DFT results

Q: What does SevenNet-0 (machine-learned potential) give for B1 cerium antimonide (under biaxial strain of +2% in the (001) plane, other dimensions fixed)?
A: The energy relative to the unstrained cell is 11.70 meV/atom and the mean in-plane stress, positive in tension is 2.708 GPa.